First-principles data

Task: estimate the rev-vdW-DF2//r2SCAN+rVV10 result for the reaction HI(g) → I(surface) + 1/2 H2(g) on Ge(100)-p(2×2) + 9.4 I/nm², adsorbed on the bare buckled-dimer surface (1.28 nm² cell) (remark: r2SCAN+rVV10 missed its lab check on metals; a rebuilt layer, which a real surface needn't reach).
Answer: average reaction energy from zero to this coverage -1.04 eV

Task: estimate the r2SCAN+rVV10 result for the reaction HF(g) → F(surface) + 1/2 H2(g) on F-adsorbed ZrN(100) (θ = 28.6 F/nm², initially adsorbate-free surface) (0.84 nm² cell) (remark: not checked against measurements; a rebuilt layer, which a real surface needn't reach; its electronic state is in doubt; the slab may be too thin).
Answer: average reaction energy from zero to this coverage -1.52 eV

Task: estimate the rev-vdW-DF2//r2SCAN+rVV10 result for the reaction H2O(g) → O(surface) + H2(g) on initially bare Rh(111), after adsorbing 5.4 O per nm² (0.75 nm² cell) (remark: r2SCAN+rVV10 missed its lab check; r2SCAN+rVV10's magnetism here may be an artefact).
Answer: average reaction energy from zero to this coverage 0.35 eV

Q: What does rev-vdW-DF2//r2SCAN+rVV10 give for the reaction H2S(g) → S(surface) + H2(g) on Nb(110) slab, initially bare, with S surface coverage of 6.5 atoms per square nanometre (0.92 nm² cell) (remark: r2SCAN+rVV10 missed its lab check)?
A: The average reaction energy from zero to this coverage is -3.09 eV.

Q: What does HSE06//r2SCAN+rVV10 give for the reaction OH(surface) + 1/2 F2(g) → F(surface) + 1/2 O2(g) + 1/2 H2(g) on α-quartz SiO2(10-10) with 7.6 vicinal silanols per nm², after replacing 2.3 OH per nm² by F (1.31 nm² cell) (remark: not checked against measurements)?
A: The average reaction energy from zero to this coverage is -0.50 eV.

Task: estimate the RPBE//r2SCAN+rVV10 result for the reaction Cl(g) → Cl(surface) on Pd(111) slab, initially bare, with Cl surface coverage of 1.3 atoms per square nanometre (0.79 nm² cell) (remark: r2SCAN+rVV10 missed its lab check; its electronic state is in doubt; r2SCAN+rVV10's magnetism here may be an artefact).
Answer: average reaction energy from zero to this coverage -2.60 eV

Q: What does rev-vdW-DF2//r2SCAN+rVV10 give for the reaction 1/2 S2(g) → S(surface) on initially clean NiSi(010) (Pnma setting, b the shortest axis) after adsorption of 10.6 S/nm² (1.13 nm² cell) (remark: not checked against measurements; a rebuilt layer, which a real surface needn't reach; the starting surface has a lower form)?
A: The average reaction energy from zero to this coverage is -1.94 eV and the mean energy change of the reaction on going from 7.1 nm⁻² to this coverage is -1.10 eV.

Q: What does RPBE//r2SCAN+rVV10 give for the reaction F(g) → F(surface) on F-adsorbed cubic TaN(100) (θ = 5.2 F/nm², initially adsorbate-free surface) (0.77 nm² cell) (remark: not checked against measurements; r2SCAN+rVV10's magnetism here may be an artefact; the starting surface has a lower form)?
A: The average reaction energy from zero to this coverage is -5.24 eV.

Task: estimate the r2SCAN+rVV10 result for the reaction 1/2 O2(g) → O(surface) on 7.5 O/nm² adsorbed on the initially bare 4H-SiC (11-20) surface (1.07 nm² cell) (remark: this method missed its lab check on metals; a rebuilt layer, which a real surface needn't reach).
Answer: average reaction energy from zero to this coverage -4.42 eV and mean energy change of the reaction on going from 3.7 nm⁻² to this coverage -4.75 eV

Task: estimate the RPBE//r2SCAN+rVV10 result for the reaction HF(g) → HF(surface, split or whole) on fluorinated anatase TiO2(101), with 5.2 terminal F and 5.2 bridging F per nm², after adsorbing 6.9 HF per nm² (1.16 nm² cell) (remark: not checked against measurements; a rebuilt layer, which a real surface needn't reach).
Answer: average reaction energy from zero to this coverage -0.51 eV and mean energy change of the reaction on going from 5.2 nm⁻² to this coverage -0.17 eV

Task: estimate the r2SCAN+rVV10 result for the reaction O(surface) + 2 HF(g) → 2 F(surface) + H2O(g) on fluorinated m-ZrO2 (001) surface, bridging F density 7.5 nm⁻², following replacement of 2.8 O nm⁻² at 2 F per O (1.07 nm² cell) (remark: not checked against measurements; a rebuilt layer, which a real surface needn't reach).
Answer: average reaction energy from zero to this coverage -1.77 eV and mean energy change of the reaction on going from 1.9 nm⁻² to this coverage -1.68 eV

Q: What does rev-vdW-DF2//r2SCAN+rVV10 give for the reaction HBr(g) → Br(surface) + 1/2 H2(g) on Si(111) slab with Br surface coverage of 2.6 atoms per square nanometre, built from the bare (2×2) surface with adatoms and rest atoms (1.53 nm² cell) (remark: r2SCAN+rVV10 missed its lab check on metals)?
A: The average reaction energy from zero to this coverage is -1.78 eV.

Task: estimate the RPBE//r2SCAN+rVV10 result for the reaction 1/2 H2(g) → H(surface) on H/β-Si3N4(0001) (reconstructed, no other adsorbates, H coverage 2.7 nm⁻²) (1.50 nm² cell) (remark: not checked against measurements; its edge-sharing tetrahedra may be unusually reactive).
Answer: average reaction energy from zero to this coverage -1.23 eV

Q: What does r2SCAN+rVV10 give for the reaction O(surface) + 1/2 S2(g) → S(surface) + 1/2 O2(g) on initially bare rutile SnO2(110), after replacing 4.7 O per nm² by S (1.29 nm² cell) (remark: not checked against measurements; sensitive to the slab's thickness)?
A: The average reaction energy from zero to this coverage is 1.13 eV.

Q: What does RPBE//r2SCAN+rVV10 give for the reaction F(g) → F(surface) on Ir(111), with a quarter layer of O in fcc hollows (2×2), after adsorbing 15.7 F per nm² (1.02 nm² cell) (remark: r2SCAN+rVV10 missed its lab check; a rebuilt layer, which a real surface needn't reach)?
A: The average reaction energy from zero to this coverage is -2.73 eV.

Q: What does HSE06//r2SCAN+rVV10 give for the reaction O(surface) + 2 HBr(g) → 2 Br(surface) + H2O(g) on TiO2-terminated (001) face of tetragonal SrTiO3, bare to begin with, after each of 5.0 O per nm² is replaced by 2 Br (1.21 nm² cell) (remark: not checked against measurements; a rebuilt layer, which a real surface needn't reach)?
A: The average reaction energy from zero to this coverage is -1.27 eV and the mean energy change of the reaction on going from 2.5 nm⁻² to this coverage is -0.73 eV.